First-principles data

## C10H20MnO12 (space group P-1)
HSE06 results
calculated E_gap: 4.2 eV

## H1 Pm1 Te1 (space group P-6m2)
r2SCAN results
remark: 4f levels left out
calculated E_gap: 2.0 eV

## As1 O4 Pd1 (space group C2/c)
HSE06 results
calculated E_gap: 1.6 eV

## Cs1 Fe1 O6 Ti2 (space group C2/c)
HSE06 results
calculated E_gap: 4.0 eV

## CdNpBr6 (space group C2/m)
HSE06 results
calculated E_gap: 2.8 eV

## FeWO4Cl (space group P4/nmm)
HSE06 results
calculated E_gap: 3.6 eV

## As1 Bi1 Pd2 (space group P2_1/c)
HSE06 results
calculated E_gap: 0.0 eV

## Cu1 S8 V4 (space group F-43m)
HSE06 results
calculated E_gap: 0.0 eV

## F7 Pb2 Rh1 (space group P2_1/c)
HSE06 results
calculated E_gap: 3.9 eV

## Ag1 Cs3 S2 (space group R-3c)
HSE06 results
calculated E_gap: 3.1 eV

## Na2SrBr2Cl2 (space group C2/m)
HSE06 results
calculated E_gap: 5.4 eV

## 1T-HfS2 (space group P-3m1)
GW (G0W0@r2SCAN) results
calculated E_gap: 2.2 eV
measured: band gap = 1.9 eV

## Al1 Ba1 N5 O3 Si4 (space group Cmc2_1)
HSE06 results
calculated E_gap: 4.6 eV

## Cr2 Pa1 S6 Tl3 (space group C2/m)
HSE06 results
calculated E_gap: 0.0 eV

## LaIrGe (space group P213)
r2SCAN results
calculated E_gap: 0.0 eV
measured: LaIrGe (tI12 (LaPtSi), I41md): band gap = 0 eV (a metal, no gap)

## In1 La1 Se2 (space group R-3m)
HSE06 results
calculated E_gap: 1.4 eV